Simulation summary

Within DFT (LDA), a neutral vacant antimony site (Va_Sb) (5-fold site) in tetragonal Sb₃Ti₂Zn (space group P-4m2, No. 115) (24-atom cell) is found to have a DOS within ~0.4 eV of E_F of 0.745 states/eV per atom.

The (11-20) facet of trigonal Mo₂P₄TaW (space group P3m1, No. 156) (8.1 Å film) was studied in vdW-DF3-opt1, where its work function φ equals 4.7 eV.

Within DFT (r2SCAN), rhombohedral CsSe₂Sm (space group R-3m, No. 166) is found to have a cell volume per atom of 35 Å³ per atom.

Au substituting for Fe (12-fold site) in Fe5Al8 (space group I-43m) (1 in 10) was studied in DFT-PBEsol, where its substitution energy E_sub equals 0.8 eV.